Computed values

At the DFT (r2SCAN) level, La2ScSi2 [Immm] shows a formation enthalpy of -0.73 eV atom⁻¹.